Computed values

Co4 Ga1 Li1 O8 (No. 186) by r2SCAN+U -> κph,a (300 K, r2SCAN+U BTE) 48.31 W/m-K, lattice thermal conductivity along the b axis at 300 K (BTE, r2SCAN+U) 48.31 W/m-K, phonon thermal conductivity in the c direction at 300 K from the BTE with r2SCAN+U force constants 40.86 W/m-K, phonon thermal conductivity κph in the direction where it is highest, from the Boltzmann equation with r2SCAN+U at 300 K 48.31 W/m-K, r2SCAN+U BTE phonon MFP at 50% thermal conductivity accumulation at 300 K 157.2 nm, κl,avg (300 K, isotopically pure, BTE, r²SCAN+U) 46.46 W/m-K
NaBi2 (Cmcm), no spin by r2SCAN+rVV10 -> crystal density 8.33 g/cm^3, cohesive energy Ec 2.25 eV atom⁻¹, density of states at the Fermi energy 0.48 per eV per atom
Zn3BeSi2O8 (R3) by derived from first-order quasi-harmonic phonons in HSE06 (with r2SCAN's k-mesh correction) -> adiabatic-to-isothermal elastic relaxation strength at 300 K with the HSE06 hybrid functional 0.73 parts per thousand
O6 Rh1 Sr2 V1 (No. 87) by r2SCAN+U -> crystal density 6.08 g/cm^3, ΔE vs. competing phases 84 meV atom⁻¹